[GGA-PBEsol] Ta3Nb5Pt2 (space group Amm2, #38), shear strain of +1.2% between the [010] and [100] directions: wavenumber of the lowest-lying optical phonon at the Brillouin zone centre (negative if imaginary) = 47.38 cm⁻¹
[LDA] Ag2ZnGeTe4 (space group I-4, #82) (remark: without LO-TO splitting): maximum zone-center phonon frequency (no LO-TO splitting) = 213 cm⁻¹